Simulation summary

Q: What does HSE06+D4 give for the magnesium cadmium zinc oxide MgCd2Zn3O6 (space group P31m, #157)?
A: The theoretical bandgap energy is 2.2 eV.

Task: estimate the PBE0@PBE result for the (010) surface of Cd4S3Se (space group Cm) (8.5 Å film).
Answer: theoretical bandgap energy 3.3 eV

Task: estimate the PBEsol result for ordered Co2Hf0.5Zr0.5Si2 (space group Cmmm, #65).
Answer: theoretical bandgap energy 0.0 eV

When bulk Ta2O5 (phase not stated) is measured, the band gap is 4.0 eV.
Q: What does optB88-vdW give for the (010) surface of tantalum oxide Ta2O5 (space group Cmmm, #65) (film 6.6 angstroms in thickness)?
A: The theoretical bandgap energy is 1.9 eV.

Task: estimate the PBE result for the barium zirconium iron phosphide BaZrFe4P4 (space group C2/m, #12).
Answer: theoretical bandgap energy 0.0 eV

Q: What does HSE06@PBE give for ordered In0.25Ga0.5Al0.25P (space group C2, #5)?
A: The theoretical bandgap energy is 2.3 eV.

Q: What does LDA give for ZrSeS2 (space group Pm, #6)?
A: The theoretical bandgap energy is 0.7 eV.

When bulk TaGeSi (phase not stated) is measured, the band gap is 0 eV (metallic, no gap).
Q: What does PBEsol give for the (0001) surface of TaGeSi (space group P3_212, #153) (film 4.4 angstroms in thickness)?
A: The theoretical bandgap energy is 0.0 eV.